Calculated properties

Q: What does PBE+D3(BJ) give for 1T-tin diselenide (space group P-3m1) (+3% uniaxial strain along [1-100], other dimensions held)?
A: The strain energy per atom is 6.924 meV atom⁻¹ and the σ_uniaxial (tensile > 0) is 2.825 GPa.

Task: estimate the MACE-MPA-0 (machine-learned potential) result for AlAuTe2 (space group P3m1) (-3.6% biaxial strain in the (0001) plane).
Answer: strain energy per atom 14.99 meV atom⁻¹ and ⟨σ∥⟩ (tension positive) -2.166 GPa

Q: What does GGA-PBEsol give for AuIn4 (space group Ccce) (-1% biaxial strain in the (010) plane) (remark: doubtful)?
A: The strain energy per atom is 1.402 meV atom⁻¹.

Task: estimate the DFT-LDA result for ordered Ge0.5Si0.5O2 (space group Cmmm) (+3% biaxial strain in the (001) plane).
Answer: strain energy per atom 20.48 meV atom⁻¹ and ⟨σ∥⟩ (tension positive) 12.06 GPa

Task: estimate the PET-OMAD-S (machine-learned potential) result for Al4CdO7 (space group C2/c) (+1.2% uniaxial strain along [100]).
Answer: strain energy per atom 0.638 meV atom⁻¹ and σ_uniaxial (tensile > 0) 1.381 GPa

Q: What does GGA-PBEsol give for ordered Cd0.2Zn0.8O (space group Cm) (-0.8% biaxial strain in the (001) plane)?
A: The strain energy per atom is 0.656 meV atom⁻¹ and the ⟨σ∥⟩ (tension positive) is -0.958 GPa.

Q: What does MACE-MPA-0 (machine-learned potential) give for NiFeB (space group Fmmm) (+1.5% uniaxial strain along [001])?
A: The strain energy per atom is 1.872 meV atom⁻¹ and the σ_uniaxial (tensile > 0) is 4.342 GPa.

Task: estimate the GGA-PBE result for MgZnO2 (space group R-3m) (+2% biaxial strain in the (0001) plane).
Answer: strain energy per atom 7.718 meV atom⁻¹ and ⟨σ∥⟩ (tension positive) 6.325 GPa

Task: estimate the GGA-PBEsol result for RuNiSi2 (space group P21) (-3.6% biaxial strain in the (001) plane, other dimensions held) (remark: doubtful).
Answer: strain energy per atom 59.13 meV atom⁻¹

Q: What does PET-OMat-S (machine-learned potential) give for Zn2CdS3 (space group P3m1) (+0.8% biaxial strain in the (0001) plane)?
A: The strain energy per atom is 1.058 meV atom⁻¹ and the ⟨σ∥⟩ (tension positive) is 0.929 GPa.

Task: estimate the MACE-MPA-0 (machine-learned potential) result for InSc4YN6 (space group Amm2) (-1.2% biaxial strain in the (001) plane).
Answer: strain energy per atom 2.616 meV atom⁻¹ and ⟨σ∥⟩ (tension positive) -2.475 GPa

Q: What does DFT-LDA give for cubic indium nitride (-2% uniaxial strain along [111])?
A: The strain energy per atom is 3.983 meV atom⁻¹ and the σ_uniaxial (tensile > 0) is -4.091 GPa.